Calculated properties

LAK ΔSCF on r²SCAN geometries gives an In atom (with a share of the trapped electrons; neighbours O at 2.06, 2.09, 2.14 and 2.24 Å; nearest metal Zn at 3.13 Å; 2.09 Å from the defect) at an O vacancy (charge 0; the missing O was bonded to 3 In and 1 Zn; nearest metals Zn at 1.9 Å, In at 1.9 Å, In at 2.1 Å, In at 2.3 Å and Ga at 3.3 Å) in a-InGaZnO (In:Ga:Zn = 2:1:3) (remark: not checked against measurements; a learned potential made the glass) a core-level In 3d binding-energy shift (relative to its element's mean in the defect-free film) of -0.10 eV.